DFT results

AuCl4Na5 (I4/mmm, no. 139) by r2SCAN+rVV10 -> electron mass (in the ab plane) 0.32 m_e
TlBiTeSe (R3m) by r2SCAN+rVV10 -> electron mass (in the ab plane) 0.13 m_e, electron mass (along c) 0.20 m_e